## KBi2 (Fd-3m)
LDA results
bulk modulus B_0: 39 GPa

## rhombohedral ordered Bi2Se1.5Te1.5 (R3m, #160), +2.4% strain along [11-20], no Poisson relaxation
r2SCAN+D3(BJ) results
E(ε) − E(0): 4.228 meV/atom
uniaxial tensile stress (negative in compression): 1.767 GPa

## SnClI (Pnma)
HSE06@PBE results
calculated electronic band gap: 3.1 eV

## monoclinic Nb2CaS6 (C2/m, #12)
r2SCAN results
ΔE_f: -1.2 eV per atom

## PbAl2ZrO6 (Amm2)
HSE06 results
ΔE_f: -2.8 eV per atom

## monoclinic BiYSr2O2Te3 (Cm, #8), +1.2% isotropic strain within the (001) plane
PET-MAD-S 1.6 (machine-learned potential) results
mean atomic volume: 29 A^3/atom

## tetragonal RhIrFe2Al4 (P4/mmm, #123)
PET-OMat-S (machine-learned potential) results
ΔE_f: -0.7 eV per atom

## monoclinic Ir4Co4RhHf3 (P2/m, #10)
HSE06 results
near-Fermi-level density of states (DOS, window half-width ≈ 0.4 eV): 0.279 states/eV per atom
degree of spin polarisation around E_F: -44.83 %
maximum atom-resolved spin moment: 2.072 μ_B

## orthorhombic SnAlAgSc (Pmmm, #47)
r2SCAN results
ΔE_f: -0.4 eV per atom

## orthorhombic TiMg2SiN4 (Pmn21, #31)
DD-RSH-CAM results
calculated electronic band gap: 4.8 eV

## monoclinic Co2Ta2Hf3 (C2/m, #12)
PBEsol+DMFT results
largest lasting magnetic moment of any d shell in the paramagnetic regime: 0.130 μ_B
largest equal-time local magnetic moment of any d shell: 1.427 μ_B
effective mass enhancement: 1.113

## trigonal VInCaF6 (P312, #149), -1% uniaxial strain parallel to [0001]
HSE06 results
calculated electronic band gap: 3.4 eV

## hexagonal InCa2 (P-62m, #189)
LDA results
remark: doubtful
near-Fermi-level density of states (DOS, window half-width ≈ 0.2 eV): 0.643 states/eV per atom

## trigonal ordered GaTe0.125Se0.5S0.375 (P3m1, #156)
HSE06+D3 results
mean atomic volume: 25 A^3/atom

## trigonal TaSi4C5 (P3m1, #156)
LDA results
near-Fermi-level density of states (DOS, window half-width ≈ 0.2 eV): 0.289 states/eV per atom

## MgZrTe2 (P63/mmc), at 1 GPa
r2SCAN results
electron effective mass m*: 0.63 m₀